r2SCAN+rVV10 gives α-GeTe in R3m a vibrational free energy (50 K) of 18 meV/atom, a vibrational free energy (100 K) of 11 meV/atom, a vibrational free energy (200 K) of -17 meV/atom, a vibrational free energy (298 K) of -58 meV/atom, a vibrational free energy (600 K) of -226 meV/atom and a vibrational free energy (1000 K) of -509 meV/atom. r2SCAN meta-GGA predicts that FeGa in R-3m, No. 166 has a vibrational free energy (50 K) of 32 meV/atom, a vibrational free energy (100 K) of 29 meV/atom, a vibrational free energy (200 K) of 12 meV/atom, a vibrational free energy (298 K) of -16 meV/atom, a vibrational free energy (600 K) of -145 meV/atom and a vibrational free energy (1000 K) of -375 meV/atom.